{"compound": "CsS₂Yb", "space_group": "No. 194", "method": "DFT-HSE06", "calculated min. direct gap [eV]": 2.40}